Compound; Case; Theory; Remark; a_iso(²⁷Al) [MHz]; ²⁷Al anisotropic hyperfine constant b (A∥ = a + 2b) [MHz]
2H-AlN; Y_Al–Mg_Al pair, charge +1, spin 1, about C1 symmetry, nucleus: Al with 4 N at 1.86 to 1.94 Å, 4.69 Å from the atom with the most spin; DD-PBE0 on HSE06 geometries; the isotropic part lacks core polarization; -12.9; 0.93
sapphire (Al2O3); Si_Al–C_Al pair, charge +1, spin 1/2, about C3 symmetry, nucleus: Al with 6 O at 1.88 to 1.96 Å, 2.76 Å from the atom with the most spin; PBEsol on HSE06 geometries; the isotropic part lacks core polarization; -2.65; 1.70
diamond (C); O_C–Al_C pair, charge -2, spin 1/2, about C1 symmetry, nucleus: Al with 1 O at 1.64 Å and 4 C at 1.81 to 2.21 Å, part of the defect, 2.5 Å from the atom with the most spin; r2SCAN on HSE06 geometries; the isotropic part lacks core polarization; -8.64; 1.33